PbFI, atomically thin sheet; LDA; EA: 4.46 eV
tetragonal Sr3AsClBr2 (space group P4/mmm), ε_biax = +0.5% in the (001) plane; HSE06; volume per atom: 34.5 Å³/atom
Hf6CoGa2 (space group P-62m), at 16 GPa; r2SCAN; volume per atom: 17.1 Å³/atom
BaSiBr6 (space group Fm-3m); MGGAC (remark: doubtful); harmonic average of the effective mass of holes over crystal directions: 2.344 m0
cubic Ti2MnFe (space group Fm-3m); PBEsol; near-Fermi-level density of states (DOS, window half-width ≈ 0.4 eV): 0.869 states/eV per atom; spin polarization P close to the Fermi level: -22.71 %; maximum local spin moment: 0.389 μB; MAE per atom (> 0 for easy axis): 0.000 meV per atom; E_MCA/V (easy axis positive): 0.000 MJ/m³; orbital moment of the most magnetic element: 0.012 μB
hexagonal ZrS2 (space group P-6m2); r2SCAN+D3(BJ); volume per atom: 23.2 Å³/atom
monoclinic Sr2BiSbO4BrCl (space group Pm), external pressure of 4 GPa; MGGAC; harmonic average of the effective mass of holes over crystal directions: 1.359 m0
hexagonal Mn2Cu3Ge (space group P6_3/mmc); PBEsol (remark: not the ground state); R at 589 nm: 59.85 %; refractive index at a wavelength of 589 nm: 2.622; extinction coefficient k at 589 nm: 3.606; refractive index at a wavelength of 193 nm: 1.441; extinction coefficient k at 193 nm: 1.982
tetragonal CsLaSn2O6 (space group P4/mmm), -1.5% uniaxial deformation along [001]; r2SCAN; lattice parameter along the a axis: 4.139 Å; cell parameter along the c axis: 8.099 Å; D_calc: 7.244 g/cm^3; average nearest-neighbour interatomic distance: 2.208 Å; minimum distance from Sn to its nearest neighbors: 2.022 Å; longest Sn bond length in the first coordination shell: 2.092 Å
Mo2FeGaN (space group P4/mmm), on the lattice of Cr2FeGaN; PBEsol; net magnetization: 0.22 Bohr magnetons per atom
tetragonal Cu7Pb (space group I4/mmm); HSE06 (remark: doubtful: it relaxed to a cell whose proportions differ from the given one's by over 8%); bulk modulus: 104 GPa
cubic MnTiF6 (space group Fm-3m); WC; E_f: -2.97 eV per atom
monoclinic ordered ZnSn0.75Si0.25P2 (space group C2), ε_biax = +2.4% in the (001) plane; HSE12s; calculated min. direct gap: 1.742 eV
Pt2PbSi2 (space group P63/mmc); PET-MAD-S 1.6 (machine-learned potential); E_f: -0.46 eV per atom
hexagonal LuAgSi (space group P-62m), [1-100], [11-20] shear strain component = +1.12%; PBEsol; near-Fermi-level density of states (DOS, window half-width ≈ 0.2 eV): 0.154 states/eV per atom; strain energy per atom: 0.457 meV per atom; shear stress σs: 0.712 GPa
CaMnRuSi2 (space group I-4m2), spins parallel; PBEsol; near-Fermi-level density of states (DOS, window half-width ≈ 0.4 eV): 0.518 states/eV per atom; spin polarization P close to the Fermi level: -8.00 %; maximum local spin moment: 2.286 μB